Simulation summary

formula  case  functional  remark  result
(111) facet of MgO, hydroxylated to 13.1 bridging OH per nm²  surface Mg atom (bonded to 5 O; 1.1 Å below the adsorbate-free surface's top heavy atom; one of 2 alike) beside intact adsorbed SiCl4, coverage = 1.09/nm2  PBEsol ΔSCF on r2SCAN+rVV10 geometries  its lab check passed, but had no case like this; a bond of the surface opens  core-level Mg 2p3/2 binding-energy shift (relative to the substrate's own line) 0.30 eV
clean (110) surface of tungsten  (diisopropylamino)silane adsorbed on a full inhibitor layer of butanethiol (bound by BuSH → C4H9* + S* + ½ H2; 2.7 per nm²), less one molecule per cell,, surface cell area 1.48 nm²  optB88-vdW//r2SCAN+rVV10  not checked against measurements  molecular adsorption energy (negative if bound) -2.72 eV
a-InGaO (In:Ga = 1:1)  Ga atom (bonded to 4 O; 3.05 Å from the defect) at an O vacancy (charge 0; the missing O was bonded to 1 In and 3 Ga; nearest metals In at 1.5 Å, Ga at 1.6 Å, Ga at 2.7 Å, Ga at 2.7 Å and Ga at 3.1 Å)  r²SCAN  not checked against measurements; a learned potential made the glass; includes a lasting rearrangement of the glass; with the core hole its sign may differ  initial-state Ga 1s binding-energy shift (relative to its element's mean in the defect-free film) 0.14 eV; initial-state Ga 1s binding-energy shift (relative to the same atom without the defect) -0.03 eV
clean Si(001)-(2×1) surface  band of the bend of GeH bonded to Ge and two Si (2 modes per cell) at the reacting site after the step SiH2Cl2(g) → SiHCl2* + H* (at the two atoms of one dimer (bare Ge and bare Ge)), 2.4 nm² surface cell  GGA-PBEsol  not checked against measurements; the product may have lower forms  infrared intensity (per cell, field normal to the surface) 0.0 km/mol
reaction CHCHCHCC* → CHCHCH* + C2* on Si-terminated PtSi(011) (axes b < a < c)  -  optB88-vdW//rev-vdW-DF2  not checked against measurements; the surface itself rearranges  reaction energy (each species adsorbed separately) 1.10 eV
gas-phase fragmentation of precursor ion Mo(C₆H₆)(CO)⁺ to product ion Mo(CO)⁺ and neutral C₆H₆  -  ωB97M-V//ωB97X-D3(BJ)  not checked against measurements  dissociation energy at 0 K 2.54 eV
the reaction RuCl* → Ru* + Cl* on Al-terminated RuAl(100) precovered with 5.6 CH3 per nm²  1.07 nm² cell  RPBE//rev-vdW-DF2  this method puts whole depositions too far uphill  reaction energy (each species adsorbed separately) -0.26 eV
a-SiO₂ (4.1 OH/nm²)  reaction O-H* + Ru(tmm)(CO)3 → O-Ru(CO)3(tmm·H)* (Ru(tmm)(CO)3 = tricarbonyl(trimethylenemethane)ruthenium) at a full inhibitor layer of trimethoxy(propyl)silane (bound by Si(nPr)(OMe)3 + H* → SiC5H13O2* + CH4O; 2.8 per nm²), surface cell area 1.45 nm²  HSE06-D3(BJ)//r2SCAN+rVV10  not checked against measurements; from a constrained structure, not a true saddle; one patch of a glass that a learned potential made; the slab has a lower form; the true top may be higher  transition-state energy (relative to the separated reactants) 1.94 eV; activation barrier (from the adsorbed state) 2.39 eV; shift of the transition-state energy by the inhibitor (inhibited less uninhibited surface, each at its best site) 1.82 eV